transition-state theory on r2SCAN+rVV10 predicts that the reaction O-H* + SiCl4 → O-SiCl3* + HCl on amorphous HfO2 with 6.7 OH per nm² (1.19 nm² cell, gas at 10 Pa) (remark: this method missed its lab check on sticking probabilities; a lower path may exist; an adduct forms first, over the path's highest saddle; one patch of a glass that a learned potential made; the saddle may be that of another motion) has a Arrhenius activation energy of the reaction from the adsorbed state (250 °C) of 0.76 eV, a log10 of the prefactor of the reaction from the adsorbed state in s⁻¹ (250 °C) of 14.3, a log10 of the rate constant of the reaction from the adsorbed state in s⁻¹ (250 °C) of 6.9, a log10 of the reverse rate constant in s⁻¹ (250 °C) of 6.2 and a log10 of the reaction probability per collision (250 °C) of -3.2. transition-state theory on optB88-vdW//r2SCAN+rVV10 gives the reaction AlEt3 → AlEt2* + Et* (AlEt3 = triethylaluminium) at a full inhibitor layer of butanethiol (bound by BuSH → C4H9S* + ½ H2; 5.7 per nm²) on clean ruthenium (0001) surface (1.57 nm² cell, gas at 10 Pa) (remark: not checked against measurements; from a constrained structure, not a true saddle; the final products' energy is unknown; the inhibitors move aside, over an unknown barrier; with estimated vibrations) a log10 of the net rate per site in s⁻¹, ignoring competing reactions (150 °C) of -40.9, a log10 of the net rate per site in s⁻¹, ignoring competing reactions (250 °C) of -33.6 and a log10 of the net rate per site in s⁻¹, ignoring competing reactions (350 °C) of -28.6. transition-state theory on optB88-vdW//r2SCAN+rVV10 gives bis(ethylcyclopentadienyl)manganese adsorbed on TiN(100) (clean surface) (1.16 nm² cell, gas at 10 Pa) (remark: not checked against measurements; crowded by its periodic images; the adsorbed molecule has a nearly broken bond; the gas's spin state is unsure) a log10 of the equilibrium fractional coverage by the intact molecule, ignoring reactions (250 °C) of 0.0. transition-state theory on rev-vdW-DF2//r2SCAN+rVV10 gives the reaction Ru(EtCp)2 → RuC14H17* + H* (Ru(EtCp)2 = bis(ethylcyclopentadienyl)ruthenium) at a full inhibitor layer of aniline (bound by aniline → C6H6N* + H*; 1.4 per nm²) on dried amorphous SiO2, with strained, exposed Si and 1.4 free OH per nm² (1.45 nm² cell, gas at 10 Pa) (remark: not checked against measurements; one patch of a glass that a learned potential made; the slab has a lower form; with estimated vibrations) a Arrhenius activation energy of the reaction from the adsorbed state (250 °C) of 2.21 eV, a log10 of the rate constant of the reaction from the adsorbed state in s⁻¹ (250 °C) of -10.2, a log10 of the reverse rate constant in s⁻¹ (250 °C) of 4.2 and a log10 of the forward rate per site in s⁻¹, ignoring the reverse reaction (250 °C) of -17.2. transition-state theory on r2SCAN+rVV10 predicts that MoCl5 adsorbed on a full inhibitor layer of butanal (bound by butanal → C4H7O* + ½ H2; 4.0 per nm²), less one molecule per cell, on clean tungsten (110) surface (1.48 nm² cell, gas at 10 Pa) (remark: not checked against measurements; the inhibitors move aside, over an unknown barrier; with estimated vibrations) has a log10 of the equilibrium fractional coverage by the intact molecule, ignoring reactions (400 °C) of 0.0.